{"formula": "Hf4PtS10", "sg": "C2/m", "xc": "DFT (LDA)", "remark": "doubtful: it includes the strain energy of another functional's geometry", "E_form [eV/atom]": -1.42}
{"formula": "Fr1 Rb2 Ta1 Te4", "sg": "I-42m", "xc": "r2SCAN+SOC", "effective mass of electrons [m₀]": 0.89}
{"formula": "Ga2 Pd1 Y1", "sg": "Cmcm", "case": "Ge atom occupying a Ga lattice site, 1 in 16", "xc": "DFT-PBEsol", "mean density of states in a window of roughly ±0.4 eV centred on EF [states/eV per atom]": 0.388}
{"formula": "Au2 Gd1 Si2", "sg": "I4/mmm", "case": "(100) slab, 6.3 Å film", "xc": "HSE12s", "vacuum work function [eV]": 4.43}
{"formula": "ordered Mg0.5Zn0.5Se", "sg": "Pmc21", "case": "(010) slab, 14.2 Å film", "xc": "PBEsol+D3", "ionization potential (IP) [eV]": 5.86}
{"formula": "Br5 Cl1 Cs2 Ir1", "sg": "I4mm", "case": "(100) slab, 3.7 Å film", "xc": "DFT (r2SCAN)", "average nearest-neighbour interatomic distance [Å]": 2.711, "slab thickness d between the centres of the outermost atoms [Å]": 3.538, "minimum distance between any two atoms [Å]": 2.377}
{"formula": "S8 Si3 Zr1", "sg": "P-3m1", "xc": "DFT (LDA)", "remark": "doubtful: it includes the strain energy of another functional's geometry", "E_form [eV/atom]": -0.86}
{"formula": "La3 Pt2 Si4", "sg": "C2/m", "xc": "PET-OMat-S (machine-learned potential)", "bulk modulus B [GPa]": 93}
{"formula": "TiBi4", "sg": "C2/c", "case": "(001) surface, 4.5 Å film", "xc": "r2SCAN+SOC", "vacuum work function [eV]": 3.93}
{"formula": "P1 S1 Sc4 Se2", "sg": "P2/m", "case": "Te atom occupying a S lattice site, 1 in 4", "xc": "DFT-PBEsol", "mean density of states in a window of roughly ±0.4 eV centred on EF [states/eV per atom]": 0.457}
{"formula": "YbCoIn5", "sg": "P4/mmm", "case": "neutral Co interstitial, 28-atom cell, from the pure elements", "xc": "MACE-MPA-0 (machine-learned potential)", "formation energy E_f [eV]": 1.12}
{"formula": "Cu2GaAlSe4", "sg": "I-42m", "case": "Cd substituting for Al, 1 in 5", "xc": "SevenNet-l3i5 (machine-learned potential)", "substitution energy E_sub [eV]": 0.91}